Calculated properties

KHBr$_{2}$ (space group R$\bar{3}$m) by HSE -> lowest optical-branch frequency at the BZ center (negative for an imaginary mode) 51.58 cm⁻¹
HfZrPtSe$_{6}$ (space group P3m1), shear strain of +3.38% between the [11$\bar{2}$0] and [1$\bar{1}$00] directions by r2SCAN+D3(BJ) -> lowest optical-branch frequency at the BZ center (negative for an imaginary mode) 19.03 cm⁻¹
Cd$_{4}$ZnSTe$_{4}$ (space group R3m) by Stillinger-Weber (force field) -> lowest optical-branch frequency at the BZ center (negative for an imaginary mode) 30.99 cm⁻¹
RbReCl$_{6}$ (space group R$\bar{3}$), +1% equibiaxial strain in (10$\bar{1}$0) by r²SCAN -> lowest optical-branch frequency at the BZ center (negative for an imaginary mode) 41.47 cm⁻¹
Ga$_{3}$Al$_{2}$P$_{3}$Sb$_{2}$ (space group Imm2) by GGA-PBEsol -> lowest optical-branch frequency at the BZ center (negative for an imaginary mode) 45.97 cm⁻¹
WNb$_{5}$C$_{6}$ (space group P$\bar{6}$m2) by GGA-PBEsol -> lowest optical-branch frequency at the BZ center (negative for an imaginary mode) 48.02 cm⁻¹, basal-plane resistivity due to electron-phonon scattering at 300 K 44.67 uOhm cm, phonon-induced electrical resistivity in the c direction at 300 K 161.2 uOhm cm, electron-phonon mass enhancement parameter λ 1.169, average distance an electron travels between collisions at 300 K 1.727 nm
La$_{3}$Y$_{3}$InGa$_{2}$Ge$_{3}$ (space group C2), -1.5% equibiaxial strain in (001) by r²SCAN -> lowest optical-branch frequency at the BZ center (negative for an imaginary mode) 68.26 cm⁻¹
CuAuSn (space group I4/mmm) by GGA-PBEsol -> lowest optical-branch frequency at the BZ center (negative for an imaginary mode) 39.18 cm⁻¹
K$_{3}$SH (space group Pm$\bar{3}$m) by r²SCAN -> lowest optical-branch frequency at the BZ center (negative for an imaginary mode) 35.41 cm⁻¹
LaZnGa (space group P6$_{3}$/mmc) by HSEsol -> lowest optical-branch frequency at the BZ center (negative for an imaginary mode) -131.9 cm⁻¹
PbGa$_{2}$S$_{2}$Se$_{2}$ (space group Cccm) by r²SCAN -> lowest optical-branch frequency at the BZ center (negative for an imaginary mode) 17.51 cm⁻¹
CoNiAl$_{2}$ (space group P4/mmm), fixed CoNiZn$_{2}$ cell by PET-OMat-S (machine-learned potential) -> lowest optical-branch frequency at the BZ center (negative for an imaginary mode) 146.0 cm⁻¹